Computed values

We ran HSE06 on ordered RuBr1.5Cl1.5 (space group Pm, No. 6) and found that its computed band gap is 0.00 eV.
We ran r2SCAN on Pr2Ti3O8Cl2 (space group Pbcn) (remark: 4f levels left out) and found that its computed band gap is 3.53 eV.
When Ra4Au (space group Pm-3m) is calculated with r2SCAN, the computed band gap is 0.00 eV.
We ran HSE06 on MnAuSn2 (space group P-3m1, No. 164) and found that its computed band gap is 0.00 eV.
We ran GW (G0W0@HSE06) on Hg4BeSe5 (space group I-4, No. 82) and found that its computed band gap is 0.84 eV.
When C22H14Br2N2 (space group Pnc2, No. 30) is calculated with HSE06, the computed band gap is 4.12 eV.
When BiSb2As (space group R3m, No. 160) is calculated with HSE06, the computed band gap is 0.00 eV.
When ThFePN (space group P4/nmm) is calculated with HSE06, the computed band gap is 0.76 eV.
When LaYS2F2 (space group P4mm, No. 99) is calculated with HSE06, the computed band gap is 2.26 eV.
We ran r2SCAN on Sr6Sn5N2 (space group Pmmn, No. 59) and found that its computed band gap is 0.00 eV.
When Na2PdTe2 (space group Cmc21, No. 36) is calculated with HSE06, the computed band gap is 1.08 eV.
When NaNpTiO6 (space group P-31c, No. 163) is calculated with HSE06, the computed band gap is 3.05 eV.
When ordered Sr0.5Ca0.5TiO3 (space group Pmc21, No. 26) is calculated with HSE06, the computed band gap is 3.88 eV.
We ran r2SCAN on U2SnN2 (space group I4/mmm, No. 139) and found that its computed band gap is 0.00 eV.
When K2ThW3O12 (space group R-3m) is calculated with HSE06, the computed band gap is 3.70 eV.
When C3H10Br3HgN (space group P21/c) is calculated with HSE06, the computed band gap is 3.78 eV.
We ran r2SCAN on NbNi12Al3 (space group P4/mmm, No. 123) and found that its computed band gap is 0.00 eV.
When Rb6Ag2O (space group P63mc) is calculated with r2SCAN, the computed band gap is 0.00 eV.
We ran HSE06 on Mg4NiO4(OH)2 (space group P-3m1, No. 164) and found that its computed band gap is 5.13 eV.
We ran r2SCAN on ScIr2B2 (space group I4/mmm) and found that its computed band gap is 0.00 eV.
When tetragonal scheelite BiVO4 is calculated with GW (G0W0@r²SCAN), the computed band gap is 3.50 eV.
We ran HSE06 on TiTaCrIr (space group F-43m) and found that its computed band gap is 0.00 eV.
We ran HSE06 on ordered Ni2Sb0.5As0.5 (space group Imma, No. 74) and found that its computed band gap is 0.00 eV.
We ran r2SCAN on FrY(BH4)4 (space group I41/a, No. 88) and found that its computed band gap is 6.59 eV.